copper germanate (CuGeO3), Cr replacing Cu (CrCu) in a sheet, site fraction 1/6
functional: PBEsol
net spin moment of the cell: 7 μB